Computed values

Calculations on monoclinic Pb₆S₅Se (C2/m) with r²SCAN yield an average volume per atom of 27 Å^3/atom.
Calculations on monoclinic TeBr₃ (Cm) with GLLB-SC (remark: doubtful) yield an effective mass of electrons of 2.56 m_e.
With PBEsol+D3, we obtain for monoclinic Cu₂I₄BrCl (Pm) a calculated band-gap energy of 0.5 eV.
With r²SCAN, we obtain for hexagonal KIBr₂ (P6₃/mmc) (remark: without LO-TO splitting) an ω_max(Γ) of 205 cm⁻¹.
With HSEsol+SOC, we obtain for Zr3TaC2 (P-3m1) a calculated band-gap energy of 0.0 eV.
With SevenNet-l3i5 (machine-learned potential), we obtain for tetragonal CuCr₅ (P4/mmm) a GH of 55.12 GPa, a Hill-averaged Young's modulus of 151.0 GPa, a second-order elastic constant C11 of 222.5 GPa, a second-order elastic constant C12 of 168.2 GPa, a second-order elastic constant C13 of 170.5 GPa and a second-order elastic constant C33 of 299.9 GPa.
With PBEsol, we obtain for monoclinic Bi₂ScSeS₃Cl (Cm) (+1.5% equibiaxial strain in (001), other strain components zero) (remark: doubtful: it relaxed to a cell whose proportions differ from the given one's by over 8%) a calculated band-gap energy of 1.5 eV.
Calculations on urea (CH₄N₂O) (P4̄2₁m) (pressure: 6 GPa) with HSE06+D3 yield a lowest q = 0 optical phonon frequency ν_opt (minus sign if imaginary) of -61.97 cm⁻¹.